Simulation summary

formula & symmetry & method & wire-grid extinction ratio at 365 nm [dB] & wire-grid transmittance at 365 nm [%] \\
\hline
Hg3Cd2ZnP12 & C2221 & Meep, on r2SCAN+rVV10 with the gap of HSE06 & 47.8 & 59 \\